Calculated properties

When SeS2 (C2) (+1% uniaxial strain along [010]) is calculated with MACE-MPA-0+D3(BJ) (machine-learned potential) (remark: doubtful: it relaxed to a cell whose proportions differ from the given one's by over 8%), the volume is 27.4 Å³ per atom.

We ran HSE06 on BaCo2GeP (I4mm) (remark: doubtful: it includes the strain energy of another functional's geometry) and found that its energy of formation is -0.43 eV per atom.